DFT results

At the ωB97X-D3(BJ) level, gaseous BH2F (name: fluoroborane) shows a B-H distance (center to ligand) of 1.198 Å, a B-F distance of 1.325 Å, a F-B-H angle of 118 degrees and a H-B-H angle of 125 degrees.
According to ωB97M-V/C-PCM//B3LYP-D4 with no outer waters and a literature proton hydration energy, the aqueous half-reaction [Au(C2O4)(OH)(H2O)] + 2 e⁻ ⇌ [Au(C2O4)(OH)]²⁻ + H2O (ligand, in any protonation state: oxalate) (remark: the same calculation in ωB97M-V/SMD missed its lab check) has a standard reduction potential vs SHE of 1.10 V.